RPBE//rev-vdW-DF2 gives Br atom transfer from adsorbed SiBr₂Cl₂ to the Si-terminated TaSi₂(101̄2) surface, leaving SiBrCl₂* (remark: not checked against measurements) an energy of reaction with all species adsorbed separately of -0.75 eV.

rev-vdW-DF2 predicts that the reaction Si(CH3)3(OC(CH3)(CHC(CH3)(O)))* → acac* + Si(CH3)3* on Mo(110) (acac: acetylacetonate) (remark: not checked against measurements) has an energy of reaction with all species adsorbed separately of -0.63 eV.

r²SCAN predicts that an O atom (bonded to 2 In, 1 Ga and 1 Zn; 3.42 Å from the defect) at an O vacancy (charge 0; the missing O was bonded to 2 In, 1 Ga and 1 Zn; nearest metals Zn at 1.4 Å, In at 2.3 Å, In at 2.4 Å, Ga at 2.4 Å and Zn at 3.5 Å) in amorphous 2:1:1 indium-gallium-zinc oxide (remark: such values missed their lab check; a learned potential made the glass; it may ionize in a larger cell) has a ¹⁷O C_Q of -2.41 MHz and an asymmetry parameter η of the electric field gradient tensor of 0.32.

GGA-PBEsol gives polar orthorhombic (Pca21) ZrO2 with Sr on 3.12% of the cation sites and compensating vacancies on 1.56% of the O sites ((111) film at -3% biaxial strain, one quasi-random Zr31SrO63 cell) (remark: not checked against measurements) a tr(ε^S)/3 (static, relative) of 25.9, a static dielectric constant normal to the film at fixed strain of 28.1, a tr(ε_∞)/3 of 5.46, a low-frequency dielectric constant along [100], the long axis, at constant strain of 21.3, an ε_b at fixed strain (static) of 25.8 and a static k value along the polar c axis at fixed strain of 30.7.

r²SCAN on rescaled RPBE geometries gives O trapped at a vacancy in Ni (Fm-3m) (ferromagnetic, O next to 4 Ni, including the vacancy's formation, O taken from H2O with release of H2) (remark: not checked against measurements; this functional tends to overestimate metals' moments) a heat of solution without zero-point correction of 3.17 eV and an E_sol incl. RPBE ZPE of 2.92 eV.

r²SCAN+rVV10 predicts that the band of the rock of PH2 bonded to P (one mode per cell) at the reacting site after the step PH3(g) + H* → PH2* + H2(g) (at a surface P atom; with one H on each dimer) on H-covered In0.5Ga0.5P(001)-2×2 (1.3 nm² surface cell) (remark: the product may have lower forms) has a harmonic vibrational wavenumber ν̃ of 747 cm-1 and a harmonic vibrational frequency upon H-to-D isotopic substitution of 544 cm-1.

r²SCAN+rVV10 gives HfO₂ in the tetragonal P42/nmc structure with Y replacing 6.25% of the cations, charge-balanced by vacancies on 1.56% of the O sites (unstressed, disorder represented by a single Hf₃₀Y₂O₆₃ quasirandom cell) (remark: this method missed its lab check) an energy above the polar orthorhombic phase (Pca2_1) of 40.8 meV per formula unit.

transition-state theory on optB88-vdW//r²SCAN+rVV10 gives the reaction Ru(tmm)(CO)3 → RuC7H6O3(NH2)* (in which the surface's Si-N bond parts, with what it took from the surface in brackets; Ru(tmm)(CO)3 = tricarbonyl(trimethylenemethane)ruthenium) on amorphous Si₃N₄ with 4.3×10¹⁴ cm⁻² NH₂ and 4.3×10¹⁴ cm⁻² NH (surface cell area 1.16 nm², p = 10 Pa) (remark: r2SCAN+rVV10 missed its lab check on sticking probabilities; its edge-sharing tetrahedra may be unusually reactive; one patch of a glass that a learned potential made; the slab has a lower form; with estimated vibrations) a log10 of the first-order rate constant for reaction of the adsorbed species, in s⁻¹, at 250 °C of -4.7.

r²SCAN + dilute-defect thermodynamics predicts that Al2Ca (Fd-3m) (0.2 at.% excess Ca) (remark: this method missed its lab check on diffusion in compounds; a lower path may exist) has an E_a = E_f + E_m for diffusion by the Ca interstitial mechanism at 300 °C, effective value of 3.89 eV.

transition-state theory on optB88-vdW//r²SCAN+rVV10 gives the reaction C6H6O3P* + H* → PhPO3H2 at a full inhibitor layer of phenylphosphonic acid (bound by PhPO3H2 + OH* → PC6H6O3* + H2O; 3.6 per nm²) on amorphous Al₂O₃ surface bearing 7.2 OH groups per nm² (surface cell area 1.11 nm²) (remark: r2SCAN+rVV10 missed its lab check on layers' densities and losses; one patch of a glass that a learned potential made; other bonds change too; the loss may only thin the layer; the saddle may be that of another motion; the slab has a lower form; with estimated vibrations) a lg(r_net / s⁻¹) per site, competing pathways excluded, T = 150 °C of -30.4, a lg(r_net / s⁻¹) per site, competing pathways excluded, T = 250 °C of -21.1, a lg(r_net / s⁻¹) per site, competing pathways excluded, T = 350 °C of -14.8 and a lg(r_net / s⁻¹) per site, competing pathways excluded, T = 450 °C of -10.3.

B2GP-PLYP-D3(BJ)//ωB97X-D3(BJ) predicts that the gas-phase dissociative ionization e⁻ + LaMe2(OH) → LaMe(OH)⁺ + CH3 + 2 e⁻ (remark: not checked against measurements) has a thermodynamic threshold energy at 0 K of 7.68 eV.

PBEsol ΔSCF on r²SCAN+rVV10 geometries predicts that an O atom (in C10H9Co2O4; bonded to C, and to Ru of the surface) of reacted dicobalt hexacarbonyl tert-butylacetylene (split into C10H9Co2O4 (on Al and Ru), 2 × CO (on Ru) and H (on Ru)) on clean (110) surface of RuAl (adsorbate coverage of 1.00 per nm²) (remark: not checked against measurements; other products may be lower) has a core-level O 1s binding-energy shift (relative to O bonded to C in gaseous CCTBA, after adding the adsorbate-free surface's work function) of -3.72 eV.

LAK on r²SCAN geometries predicts that an In atom (bonded to 5 O and 1 H; to 5 O without the defect; 1.96 Å from the defect) at interstitial H (charge -1; as H on metal; nearest metals In at 1.9 Å, In at 2.0 Å, Zn at 3.1 Å, Zn at 3.3 Å and Zn at 3.5 Å) in amorphous 2:1:2 indium-gallium-zinc oxide (remark: such values missed their lab check, which had only other elements; a learned potential made the glass; usually not the lowest form at this charge; includes a lasting rearrangement of the glass) has a ¹¹⁵In nuclear quadrupole coupling constant (C_Q) of 185 MHz.

ωB97M-V//ωB97X-D3(BJ) gives the gas-phase dissociative ionization e⁻ + GaClI → GaI + Cl⁺ + 2 e⁻ (remark: not checked against measurements) a thermodynamic threshold energy at 0 K of 15.15 eV.

RPBE + transition-state theory with r²SCAN vibrations gives Al₃Ru₂ (I4/mmm, No. 139) (Ru excess of 0.2 at.%) (remark: the same calculation in r2SCAN missed its lab check on diffusion in compounds; uses lower magnetic states in which it wasn't relaxed; a lower path may exist) an in-plane (basal) diffusion activation energy Q of Ru at 300 °C (net atomic transport, not tracer) of 1.71 eV, a common logarithm of the basal-plane net-transport diffusivity (not the tracer value) of ruthenium in cm²/s at 100 °C of -27.4, a common logarithm of the basal-plane net-transport diffusivity (not the tracer value) of ruthenium in cm²/s at 300 °C of -19.3 and a common logarithm of the basal-plane net-transport diffusivity (not the tracer value) of ruthenium in cm²/s at 400 °C of -17.1.

HSE06 on r²SCAN+rVV10 geometries gives an unsupported (110) nanosheet comprising 6 cationic layers of t-HfO₂ (P42/nmc) (3.6 × 3.6 × 5.2 Å cell setting, 2×1 lateral supercell, adsorbate-free, no symmetry breaking allowed) (remark: not checked against measurements; keeps its phase only while its symmetry is held; the k-mesh can miss a band edge) an E_vac − E_CBM(bulk) averaged over both faces of 2.80 eV.

rev-vdW-DF2 on r²SCAN+rVV10 geometries gives one Kr atom in H-containing amorphous SiBCN (8 at.% H, simulated as Si₂₈B₂₄N₅₄C₈H₁₀) (in the ring of 5 Si, 4 B, 1 C and 8 N atoms forming one cell's bottleneck, centered 1.68 Å from the closest atom of the undeformed glass, with a closest contact of 1.94 Å between Kr and H) (remark: not checked against measurements; the glass is a bond-switching model) a permeation energy barrier ΔE_perm (top of the easiest pathway through the glass, with the free gas as zero) of 1.22 eV and an energy barrier for diffusion along the easiest path through the glass (highest point minus lowest-energy site) of 1.50 eV.

PBEsol ΔSCF on r²SCAN+rVV10 geometries predicts that a C atom (in C5H9O2; bonded to 4 C) of reacted tBuCOOH (split into C5H9O2 (on Zr) and H (on O)) on OH-terminated m-ZrO₂(1̄11) (4.5 bridging OH nm⁻²) (adsorbate coverage of 0.75 per nm²) (remark: not checked against measurements; other products may be lower) has a core-level C 1s binding-energy shift (relative to C bonded to 4 C in gaseous tBuCOOH) of -1.11 eV.

r²SCAN with half a core hole predicts that an O atom (neighbours Ga at 1.88 Å (which has 5 O), Zn at 1.91 Å (4 O), Ga at 2.00 Å (5 O), In at 2.19 Å (6 O)) in amorphous 1:3:2 indium-gallium-zinc oxide (defect-free, melt-quenched sample 3, broadened by 1 eV, energy scale aligned to the experimental peak of ZnO) (remark: such values missed their lab check; a learned potential made the glass) has an O K-edge absorption threshold (taken at a cross-section of 0.25 Mb) of 533.02 eV, a center of gravity of the O K-edge absorption from 528 to 548 eV of 539.45 eV, an oxygen K-edge absorption peak energy (1st of 3 peaks) of 536.0 eV, an absorption peak position E_peak at the O K edge (peak 2 of 3) of 537.6 eV and an O K-edge absorption peak energy (3rd of 3 peaks) of 541.2 eV.

ωB97M-V//ωB97X-D3(BJ) gives the gas-phase dissociative ionization e⁻ + InH2(OMe) → InH2 + OCH3⁺ (rearranged) + 2 e⁻ (remark: not checked against measurements) a thermodynamic threshold energy at 0 K of 10.47 eV.

GGA-PBEsol gives silver subfluoride (Ag2F) (P-3m1) (r2SCAN structure) an average carrier speed at the Fermi level of 10.2 ×10⁵ m/s.

PBE0-D3(BJ) predicts that gaseous Bi(NMe2) (remark: a ground state's spin is unsure) has a dipole moment of the molecule, μ of 0.36 D, an energy of the highest occupied molecular orbital of -4.98 eV, a calculated HOMO-LUMO energy gap of 2.52 eV, a zero point energy of 211.6 kJ/mol, a S°(298 K) of 347 J/(mol K) and a harmonic IR peak position of the most intense band of 2959 cm-1.

CCSD(T)//ωB97X-D3(BJ) gives fragmentation of a free SnI molecule into atomic tin and the I⁻ anion upon electron capture (remark: not checked against measurements; an atom's spin-orbit lowering may be too small) a thermodynamic threshold energy at 0 K of -0.27 eV.

PBEsol on r²SCAN geometries gives vacancy-assisted Ru migration in niobium carbide (Fm3̄m, No. 225) (on the Nb sublattice, in a pair with one Nb vacancy) (remark: not checked against measurements; the ideal crystal is unstable in this method) an E_b(solute–vacancy), with E_b > 0 for attraction of 0.19 eV.